Calculated properties

Crystal & Symmetry & Case & Theory & Remark & Result \\
\hline
V3Ni & Pm-3n & - & r2SCAN+rVV10 & - & net magnetic moment μ 0.00 μB per atom \\
Y2Ir2Ge & Immm & (112) surface plane & r2SCAN meta-GGA & - & surface energy σ 1.26 J/m² \\
NaV4O8 & Cm & - & r2SCAN+U & - & mass per unit volume 4.07 g/cm³; decomposition energy (negative if stable) 47 meV per atom \\
CuHgTe2 & I-42d & - & r2SCAN+rVV10 & - & net magnetic moment μ 0.00 μB per atom \\
Ti5Te4 & I4/m & - & r2SCAN meta-GGA & - & shear modulus μ 28 GPa; Young's modulus of elasticity 69 GPa \\
Sr2WO5 & C2/m & - & HSE06 hybrid DFT & - & heat of formation -2.75 eV per atom \\
CuMn2Ti3(PO4)6 & P1 & - & HSE06 hybrid DFT & the magnetic order is undecided & net magnetic moment μ 0.25 μB per atom \\
YNi2Si2 & I4/mmm & - & r2SCAN meta-GGA & - & net magnetic moment μ 0.00 μB per atom \\